crystal; symmetry; system; method; atomic volume [A^3/atom]
KBiHf2O6; Pmm2, no. 25; uniaxially strained by -1.5% along [100]; PET-OMat-S (machine-learned potential); 14.2